Calculated properties

Compound	Symmetry	Case	Functional	Result
Al4 Ge1 S10 Zr1	Amm2	+1% biaxial strain in the (100) plane	HSE	calculated electronic band gap 1.46 eV
Cd3ZnTe4	R3m	-	r²SCAN	formation energy from the elements -0.55 eV/atom